First-principles data

r2SCAN gives a Zn atom (bonded to 3 O; to 4 O without the defect; 2.11 Å from the defect) at an O vacancy (charge 0; the missing O was bonded to 2 In and 2 Zn; nearest metals In at 1.3 Å, Zn at 2.1 Å, In at 2.4 Å, Zn at 3.1 Å and Zn at 3.1 Å) in amorphous In-Ga-Zn-O (In:Ga:Zn = 2:1:3) (remark: not checked against measurements; a learned potential made the glass; with the core hole its sign may differ) an initial-state contribution to the Zn 1s binding energy shift from the average over Zn atoms in the defect-free film of 0.96 eV and a Zn 1s BE shift (initial state only, same atom, defective minus pristine) of 0.64 eV.

r2SCAN predicts that the C_O defect in ordered Hf0.5Zr0.5O2 (Pc) (O site, 2 Hf + 2 Zr neighbours at a mean 2.19 Å, net moment 1 μB at charge +3 and 0 μB at charge +2) (remark: it has rearranged away from the named sites; the host also self-traps holes; such barriers missed their lab check, and real ones can be far lower) has a classical hole trapping barrier from configuration-coordinate potential energy curves, defect charge +2 before capture of 0.27 eV and an E_b (Marcus), hole capture, q = +2 of 0.28 eV.

r2SCAN gives Ar segregant at the Al-terminated Mo(110)/α-Al2O3(0001) coincidence interface (substituting on the most open Mo site, one solute atom per 0.77 nm², matched at 11:4 surface cells, rotated by 7.1°, Al2O3 strained by 2.4% and -3.9%) (remark: not checked against measurements; an idealized interface, with no sites tried inside the Al2O3; the cell's two interfaces act on each other across the thin layer; a lower, rearranged form isn't counted; the solute relaxes over 1 Å off that site) an energy change on moving the solute from a substitutional site in bulk Mo to the segregation site of -3.50 eV.

HSE06 ΔSCF on r2SCAN+rVV10 geometries predicts that a C atom (in a molecule with no bond to the surface; bonded to H, 2 C and Zr; one of 5 alike) of intact adsorbed ZrCp(NMe2)3 on trimethylsilylated α-cristobalite SiO2(101) (2.4 OSiMe3/nm², 2.4 OH/nm²) (surface concentration Γ = 0.61 nm⁻²) (remark: not checked against measurements; one of several forms of this termination) has a carbon 1s core-level binding-energy shift relative to carbon bonded to H, 2 carbon and Zr in gaseous cyclopentadienyltris(dimethylamino)zirconium of -0.72 eV.

DD-PBE0 on HSE06 geometries gives Au on Si's site next to Bi on Si's site in diamond cubic Si (Fd-3m) (charge -1, spin 1/2, about C1 symmetry, nucleus: Si with 4 Si at 2.36 to 2.37 Å, 5.93 Å from the atom with the most spin) a Voronoi atomic spin population ρ of 0.038 electrons.

rev-vdW-DF2 predicts that the transition state for F diffusion into Co/Si-terminated CoSi2(110) (adsorbed F at 4.9 nm⁻² (4/cell), least-bound atom only, rest left on the surface, connecting its best site in the top 2.15 Å with its best site 2.15–4.3 Å into the slab) has a F height above the topmost atoms of the clean surface of -2.54 Å, a distance from the fluorine atom to its nearest silicon neighbor of 1.83 Å, a distance from the fluorine atom to its nearest cobalt neighbor of 2.09 Å, a shortest distance from this fluorine atom to another fluorine atom of the layer of 4.41 Å and an atoms-in-molecules (AIM) charge of fluorine of -0.97 e.

r2SCAN predicts that the zinc telluride ZnTe (F-43m) (pure shear stress on the (111) plane in the [11-2] direction) has a shortest interatomic distance d(Zn–Te) at the highest stress for pairs that were neighbours before straining of 2.62 Å and a max. Zn-Te interatomic distance at max. stress (zero-strain neighbor list) of 2.85 Å.

HSE06 gives the Cd_Si defect in 4H-SiC (P63mc) (4H polytype, charge 0, spin 1, on the hexagonal site of Si, about Cs symmetry, nucleus: Cd with 4 C at 2.11 to 2.20 Å, part of the defect, 2.18 Å from the atom with the most spin) (remark: the isotropic part lacks core polarization) an A_iso(¹¹¹Cd) of 327 MHz and an anisotropic ¹¹¹Cd hyperfine coupling constant b (A∥ = a + 2b) of 42.2 MHz.

r2SCAN gives near-interface C_O in a-SiO2/a-InGaZnO4 (model 2) (1.9 Å into the a-InGaZnO4 from interface 1) (remark: one site in one model; one charge is only metastable; the glass itself may hold the carrier; includes a wider rearrangement of the stack; an unsure charge correction; the same calculation in HSE06 missed its lab check) a +6/+4 trap level above the valence band edge of amorphous InGaZnO4 of 2.51 eV.

LC-ωPBE-D3(BJ)/SMD//B3LYP-D4 with no outer waters predicts that the aqueous conversion of [Mo(H3SiO4)(OH)3(H2O)] (trigonal bipyramidal, triplet, ligand bound by 1 O, protonated at O ×3) to [Mo(H3SiO4)(OH)3(H2O)2] (octahedral, triplet, ligand bound by 1 O, protonated at O ×3) (balanced by liquid water; ligand, in any protonation state: silicate) (remark: not checked against measurements) has a standard-state Gibbs free energy change (25 °C) of 5.7 kJ mol⁻¹.

r2SCAN predicts that a Si DB backed by three C atoms near the 4H-SiC(1-100)/SiO2 interface (0.2 Å into the 4H-SiC from interface 1, total charge 0, reaction: Si• + HF → Si-F + H) (remark: one path at one site in one model; the released atom ends up bonded, not free; a higher saddle may be missing; not checked against measurements) has an energy of the transition state with respect to the neutral dangling bond plus free HF of 0.44 eV.

r2SCAN predicts that a free-standing 0.7 nm thick (0001) film of Ti (P63/mmc) (3 atomic layers) (remark: not checked against measurements; magnetic here, unlike the bulk, perhaps spuriously) has a per-atom excess energy E_exc vs. bulk (0 K) of 0.631 eV atom⁻¹ and an energy relative to bulk, normalised to the nominal surface area (T = 0 K) of 2.03 J/m2.

r2SCAN+rVV10 gives the band of the bend of OH bonded to two Al and Hf (the lower in wavenumber of 2 such; 2 modes per cell) at the reacting site after the step O-H* + HfBr4 → O-HfBr3* + HBr on hydroxylated α-Al2O3(0001), with 15.3 bridging OH per nm² (1.4 nm² cell) (remark: the product may have lower forms) a share of the assigned vibration in the band of 78 %.

LAK on r2SCAN geometries predicts that a Zn atom (bonded to 4 O; 3.57 Å from the defect) at an O vacancy holding one H (charge +1; as H on metal; the missing O was bonded to 1 Ga and 3 Zn; nearest metals Zn at 1.8 Å, Zn at 1.8 Å, Zn at 2.7 Å, Zn at 2.9 Å and Ga at 2.9 Å) in amorphous In-Ga-Zn-O (In:Ga:Zn = 1:3:6) (remark: such values missed their lab check; a learned potential made the glass; includes a lasting rearrangement of the glass) has a zinc-67 quadrupolar coupling C_Q of -17.0 MHz.

PW6B95-D3(BJ)//ωB97X-D3(BJ) predicts that the precursor complex in the gas-phase ligand metathesis of WHF5 with AlH3 giving WH2F4 and AlH2F (spin multiplicity 1) (remark: not checked against measurements) has a ΔH_298 with respect to the isolated reactants of -105.7 kJ mol⁻¹.

PBEsol predicts that polar Pca2₁ ZrO2 with cation-site fractions of 6.25% Ca and 6.25% W (0 GPa, one Zr28Ca2W2O64 quasirandom supercell, lowest of the unconstrained ferroelectric switching paths found, 32 formula units) (remark: not checked against measurements) has a ferroelectric switching barrier of 16.1 meV per formula unit.

optB88-vdW//rev-vdW-DF2 gives Ru(CH3C(CH2)CH3)Cl(CO)3 adsorbed on Al/Ru-terminated RuAl(110) (remark: the same calculation in rev-vdW-DF2 missed its lab check; a ligand is bound by another atom than usual) a reaction energy of formation from solid ruthenium and the gases CH4, H2O, HCl and H2 of 3.88 eV.

HSE06 on r2SCAN geometries gives an O atom (bonded to 3 Ga; 2.93 Å from the defect) at an O vacancy holding one H (charge -1; as H on metal; the missing O was bonded to 1 In and 2 Ga; nearest metals Ga at 1.6 Å, Ga at 2.0 Å, In at 2.2 Å, Ga at 3.3 Å and Ga at 3.3 Å) in amorphous In-Ga oxide (In:Ga = 1:5) (remark: such values missed their lab check; a learned potential made the glass; metals trap two of the electrons, and in HSE06 such forms are almost never as stable as charge +1) an oxygen-17 quadrupolar coupling C_Q of 5.70 MHz.

harmonic transition-state theory on optB88-vdW//rev-vdW-DF2 predicts that HCOOH* → HCOO* + H* on Mo(321) already carrying 3.6 × 10¹⁴ N(CH3)2/cm² (in-plane cell area 1.11 nm²) (remark: the same calculation in rev-vdW-DF2 missed its lab check on clean surfaces' barriers; any barrier to entering the layer is left out) has a base-10 logarithm of the reaction probability per incident gas molecule at 300 °C, if not blocked by the layer of 0.0.

HISS + transition-state theory with r2SCAN prefactors predicts that interstitial H in amorphous In-Ga-Zn oxide (In:Ga:Zn = 2:2:1) (mean over samples) (remark: a learned potential made the glass; the activation energy is too high, to judge by measurements) has a base-10 logarithm of the defect diffusivity in cm²/s at 100 °C, Fermi energy at the conduction band edge, with trapping at charge -1 of -19.4, a base-10 logarithm of the defect diffusivity in cm²/s at 200 °C, Fermi energy at the conduction band edge, with trapping at charge -1 of -15.6, a base-10 logarithm of the defect diffusivity in cm²/s at 300 °C, Fermi energy at the conduction band edge, with trapping at charge -1 of -13.1 and a base-10 logarithm of the defect diffusivity in cm²/s at 400 °C, Fermi energy at the conduction band edge, with trapping at charge -1 of -11.3.

HSE06 predicts that the Bi_Ge defect in ordered GeSe0.75S0.25 (P-1) (ordered alloy, 2i site coordinated by 1 S and 2 Se, average bond length 2.53 Å, elemental reservoirs) (remark: not checked against measurements) has an energy of defect formation with the Fermi level at the gap centre of 0.30 eV, a preferred defect charge q with the electron chemical potential at mid-gap of 1 e, an energy of formation for net charge +1 with the electron chemical potential at the VBM of -0.43 eV and an energy of formation for net charge -1 with the electron chemical potential at the VBM of 1.95 eV.

ωB97M-V/SMD//B3LYP-D4 with no outer waters gives [VOF(OH)(H2O)3] (solvent: water) (distorted octahedral, S = 1/2) an IAO partial charge of V of 1.45 e, a partial charge of the coordinated fluorine atom in the intrinsic atomic orbital basis of -0.68 e, an IAO group charge averaged over the water ligands of 0.14 e, an IAO charge on the hydroxide ligand of -0.58 e, an IAO partial charge on the oxo oxygen of -0.61 e and a most positive H atomic charge (IAO) of 0.440 e.

r2SCAN+rVV10 predicts that the reaction Si-O + HBr → Si-Br + H-O of one molecule with one Si-O bond in amorphous SiOCN with 11 at.% H (Si40O40N18C10H14 model) (in the reaction product, for a 1.64 Å bond chosen as representative, where the Si under attack was bound to 2 O and 2 C and the departing O to 2 Si at 120° to the bond) (remark: the glass is a bond-switching model) has a leaving-group distance d(Si–O_lg) at the attacked Si of 4.09 Å, a Si···Br separation of the attacked centre and the guest molecule's Br of 2.28 Å, a Br–H distance (Br from the molecule, H the transferred atom) of 3.83 Å and a separation between the departing oxygen and the hydrogen being transferred of 0.97 Å.

r2SCAN gives an O atom (bonded to 2 In and 2 Zn; to 2 In and 1 Zn without the defect; 2.70 Å from the defect) at an O vacancy with one H 2.2 Å away (charge -1; as H on metal; the missing O was bonded to 2 In and 1 Zn; the metals nearest to the vacant site are Zn at 1.7 Å, In at 1.7 Å, In at 1.9 Å, Zn at 3.1 Å and Zn at 3.5 Å) in amorphous InZnO_x (In/Zn = 1/1) (remark: not checked against measurements; a learned potential made the glass; it may ionize in a larger cell; metals trap two of the electrons, and in HSE06 such forms are almost never as stable as charge +1; without the cell's charged background, about 0.2 eV higher per unit of positive charge; with the core hole its sign may differ) an initial-state contribution to the O 1s binding energy shift from the average over O atoms in the defect-free film of -0.33 eV and an O 1s BE shift (initial state only, same atom, defective minus pristine) of 0.07 eV.

ωB97M-V/C-PCM//B3LYP-D4 predicts that the aqueous cleavage of the Sn-O bond of SnF3-OSi(OH)3 (a cluster model of a silicate of Sn) by HF2⁻ (3 further explicit waters, etchant at 1 mol/L, a path on which the metal first binds the new group) (remark: this method missed its lab check; the metal has fewer neighbors than in many solids, so may react far more easily than its film; the metal may hold too few waters; ωB97M-V's barriers on metals are below measured ones; forms with a further bridge, which can be much lower, were left out) has an overall free-energy barrier ΔG‡ (25 °C, largest climb from the reactants or any earlier minimum) of 58.1 kJ mol⁻¹ and a base-10 logarithm of the per-bond Eyring rate in s⁻¹ at 25 °C and an etchant concentration of 1 mol L⁻¹ of 2.6.

r2SCAN predicts that off-center S on Ti's site in TiSi2 (Fddd) (with a the shortest axis and c the longest) (remark: only metastable, as the same atoms are lower as a pair) has a defect relaxation volume (192-site supercell) of 9.8 Å^3, a shortest defect–Si distance of 2.15 Å and a Q_Bader(S), defect atom of -1.48 e.

HSE06 predicts that the Zn_Ti defect in tetragonal SrTiO3 (I4/mcm) (overall spin moment 0 μB when the defect charge is 0, 1 μB when it is -1) (remark: one charge is never the lowest (negative U); one vibration describes it poorly; depends on the cell's size; may include a distortion of the host itself; such values missed their lab check) has an effective vibrational energy ħΩ of the charge 0 state along the 0/-1 configuration coordinate of 55 meV and an effective vibrational energy ħΩ of the charge -1 state along the 0/-1 configuration coordinate of 27 meV.

PBEsol gives polar Pca2₁ HfO2 with cation-site fractions of 3.12% Y and 3.12% P (zero external stress, one Hf30YPO64 SQS supercell, one domain, index 1 for the long axis and 3 for the polar axis, pointing along P relative to fluorite) (remark: not checked against measurements) a C11 of 345 GPa, a C22 of 361 GPa, a C33 of 359 GPa, a C23 of 131 GPa, a C13 of 114 GPa and a C12 of 135 GPa.

LAK ΔSCF on r2SCAN geometries predicts that an O atom (neighbours Zn at 1.92 Å (which has 4 O), In at 2.05 Å (5 O), In at 2.12 Å (5 O); 2.47 Å from the defect) at an O vacancy (charge +2; the missing O was bonded to 3 In; nearest metals In at 2.2 Å, In at 2.4 Å, In at 2.7 Å, Zn at 2.9 Å and In at 3.4 Å) in amorphous InZnO_x (In/Zn = 5/1) (remark: not checked against measurements; a learned potential made the glass; without the cell's charged background, about 0.2 eV higher per unit of positive charge) has a core-electron binding energy shift ΔCEBE of O 1s from the O mean in the defect-free film of 0.36 eV.

PBE0-D3(BJ)/SMD//B3LYP-D4 with 12 explicit outer waters predicts that [CeF4(H2O)4](aq) + e⁻ ⇌ [CeF4(H2O)3]⁻(aq) + H2O (remark: the method's mean absolute error on like measurements is 0.19 V) has an E°_red (vs. SHE) of 1.10 V.

HSE06-D3(BJ)//r2SCAN+rVV10 gives the etch step *GaF + *N + HF(g) + HF(g) → *GaF-F + *N-H + HF(g) (HF splitting its H-F bond over GaF and N, with a second HF as the proton's relay) on GaN(10-10), with one F on each top Ga and one H on each top N (0.99 nm² cell) a calculated pre-reaction bandgap of the thin slab with surface states of 3.85 eV, a highest occupied orbital energy of the initial slab on the absolute vacuum scale of -8.71 eV, an E_LUMO − E_vac of the slab before reaction of -4.86 eV, a calculated post-step slab gap (thin slab, incl. surface states, free of gaseous products) of 3.87 eV, a top of the slab's occupied states relative to vacuum at the end of the step, with any evolved gas removed of -8.88 eV and a bottom of the slab's unoccupied states relative to vacuum at the end of the step, with any evolved gas removed of -5.01 eV.

rev-vdW-DF2//r2SCAN+rVV10 predicts that the ligand transfer F* + TiBr4 → Br* + TiFBr3, which hands Br to a top Ga atom (originally bonded to 3 F and 2 O) on fluorinated beta-Ga2O3(010), 11.6 F/nm² (surface area of 1.37 nm² per cell) (remark: not checked against measurements; the surface is metastable, as it has a lower form) has an adsorption energy E_ads prior to reaction, with negative values for exothermic adsorption of -1.22 eV, an energy of the separated products relative to the separated reactants of -0.76 eV, a ΔE_rxn (separated reactants → adsorbed products, before desorption) of -1.07 eV and a product desorption energy of 0.30 eV.